PET-OMat-S (machine-learned potential) predicts that Ti2MoAlC2 [P63mc] (-3% biaxial strain in the (11-20) plane) has a mean atomic volume of 12.0 Å³ per atom.
PBE predicts that tetragonal MgNaSb [P4/nmm, #129] (-3.6% biaxial strain in (001), no Poisson relaxation) has an energy difference ΔE with respect to the unstrained lattice of 17.97 meV atom⁻¹ and an average of the two in-plane principal stresses (tension taken as positive) of -2.970 GPa.